{"formula": "CdS (cadmium sulfide)", "sg": "P6₃mc", "case": "intrinsic I_1 fault on the (0001) plane, 2% in-plane biaxial tension (strain)", "xc": "DFT-r2SCAN", "dilatation normal to the fault plane [angstrom]": 0.013, "change in electron potential energy across the fault in the direction of the cation face [eV]": -0.064}
{"formula": "ZnO (zinc oxide)", "sg": "P6₃mc", "case": "I3 (T2) fault on the (0001) plane", "xc": "DFT-r2SCAN", "dilatation normal to the fault plane [angstrom]": 0.024, "change in electron potential energy across the fault in the direction of the cation face [eV]": -0.164}
{"formula": "AlP (aluminum phosphide)", "sg": "F4̄3m", "case": "laterally shifted antiphase boundary on (110), laterally displaced from the ideal structure", "xc": "DFT-r2SCAN", "dilatation normal to the fault plane [angstrom]": 0.273}
{"formula": "Ru (ruthenium)", "sg": "Fm3̄m", "case": "intrinsic stacking fault (ISF) on (111), 2% in-plane biaxial compression", "xc": "DFT-r2SCAN", "remark": "rough", "dilatation normal to the fault plane [angstrom]": -0.09}